Calculated properties

## isolated Ni(ads) at step B (triangular microfacet) of Al(111)
r2SCAN+rVV10 results
remark: the adatom is metastable, as it's lower once it enters or rearranges the surface
nearest-neighbor Al distance at the step foot: 2.22 Å
absolute value of the Hirshfeld magnetic moment at the step's foot: 0.00 μB